DFT results

At the LDA level, 8H-SiC shows a computed smallest direct gap of 2.888 eV. When SiC (cubic, F-43m) is measured, the smallest direct gap is 6.0 eV (300 K).
According to r²SCAN, rhombohedral Ga5P3As2 in R3m (lattice parameters set to Al5P3As2 values) has a computed smallest direct gap of 1.341 eV. Experiment gives GaP0.6As0.4 (alloy, F-43m) a smallest direct gap of 2.16 eV (polycrystal, 1e+17 carriers per cm³, 300 K, electroreflectance).
At the PBEsol level, rhombohedral ZnBi2SiO6 in R3 shows a lowest optical phonon at the zone centre (negative if imaginary) of 91.10 cm⁻¹.
According to PBE, tetragonal BaMnSb2 in I4/mmm has a lattice constant a of 4.467 Å, a lattice constant c of 24.64 Å, a density of 5.887 g/cm³ and a mean distance to the nearest neighbour of 3.056 Å. Measurements on it find a = 4.53, c = 24.34 Å (D023).